polar o-phase Hf0.5Zr0.5O2 (Pca2_1) doped with Y on 6.25% of cation sites, with 1.56% of the O sites vacant for charge compensation and a further 1.56% vacant uncompensated, 0 GPa, one Hf15Zr15Y2O62 quasirandom supercell, lowest of the unconstrained ferroelectric switching paths found, 32 formula units
functional: DFT-LDA
remark: not checked against measurements; its saddle is one of uniform reversal; a path that begins at a vacancy wasn't tried
energy barrier for polarization reversal: 28.0 meV per formula unit